| Crystal | Symmetry | Case | Method | Remark | Result |
|---|---|---|---|---|---|
| Sn2Ge3SiN8 | R3m | - | HSE06 | - | calculated energy band gap 2.8 eV |
| Be2Cd2SeTe3 | Fmm2 | - | r²SCAN | - | E_f -0.5 eV per atom |
| Cd2Mg2SSe3 | P3m1, No. 156 | - | PET-OMAD-S (machine-learned potential) | - | C44 12.02 GPa; νH 0.377; speed of sound (longitudinal, polycrystalline) 4.005 km/s; isotropic aggregate VS 1.781 km/s; elastic Debye temperature θD 201.3 K |
| BaSrPt2Ga2 | P-3m1, No. 164 | - | MACE-MPA-0 (machine-learned potential) | without LO-TO splitting | ω_max(Γ) 160 cm-1 |
| CsSnSbBr6 | P312, No. 149 | - | r²SCAN | without LO-TO splitting | ω_max(Γ) 169 cm-1 |
| Ir2Pd3 | C2/m | - | HSE06 | - | density of states N(E) averaged over approximately EF ± 0.4 eV 0.876 states/eV per atom |
| InGa2Al2As5 | I-4m2, No. 119 | uniaxial strain ε = -1.5% along [110] | HSE06 | without LO-TO splitting | ω_max(Γ) 389 cm-1 |
| InVO2 | R-3m, No. 166 | sheared by +4.5% between the [0001] and [1-100] axes | HSE06 | - | density of states N(E) averaged over approximately EF ± 0.2 eV 0.034 states/eV per atom; near-EF spin polarization -23.80 %; largest single-site spin moment (m_max) 1.667 μB; elastic strain energy 3.528 meV per atom; shear stress 1.886 GPa |
| Nb3W5 | Im-3m | on the lattice of V3W5 | PBEsol | - | calculated energy band gap 0.0 eV |
| Mg3Hg2Te5 | R3m | - | PET-MAD-S 1.6 (machine-learned potential) | - | C44 9.75 GPa; νH 0.365; speed of sound (longitudinal, polycrystalline) 3.093 km/s; isotropic aggregate VS 1.427 km/s; elastic Debye temperature θD 147.0 K |
| AgZrZnSn | Pmmm, No. 47 | lattice parameters set to MgZrZnSn values | HSE06 | - | density of states N(E) averaged over approximately EF ± 0.2 eV 0.281 states/eV per atom; Fermi-surface average of vF 7.649 10⁵ m/s |
| Al5P2AsSb2 | R3m, No. 160 | -3% biaxial strain in (0001), no Poisson relaxation | PBEsol | - | frequency of the lowest Γ-point optical mode (negative values denote imaginary frequencies) 33.20 cm-1 |